r²SCAN on HSE06 geometries gives a vacancy on the O sublattice adjacent to B on the Mg site in MgO [Fm-3m] (charge +2, spin 1/2, about Cs symmetry, nucleus: Mg with 5 O at 2.03 to 2.10 Å, with the most spin) (remark: the isotropic part lacks core polarization) an isotropic ²⁵Mg hyperfine coupling a of -17.5 MHz and an axial ²⁵Mg hyperfine coupling b (A∥ = a + 2b) of -2.01 MHz.